Computed values

formula; case; theory; remark; shortest O-Al bond distance [Å]; largest bonded O–Al distance [Å]; length of the O-Si bond to the adsorbed species [Å]
hydroxylated α-Al2O3(0001), with 15.3 bridging OH per nm²; "surface O atom (bonded to 2 Al, and to Si of the adsorbate; level with the adsorbate-free surface's top heavy atom; one of 3 alike) beside the adsorbed product of the step O-H* + (O)2SiHCl* → (O)3SiH* + HCl (earlier: SiHCl3 binds at O-H and loses Cl as HCl, then the grafted group loses Cl as HCl to another O-H), coverage 0.73 per nm²"; r2SCAN+rVV10; the product may have lower forms; 1.79; 1.99; 1.60